Calculated properties

Br2 Cl4 K2 Ta1 [C2/m, #12] | HSE06 hybrid DFT | computed E_gap: 1.30 eV
Ag1 In1 S4 Sb1 [Imma, #74] | r2SCAN meta-GGA | computed E_gap: 0.00 eV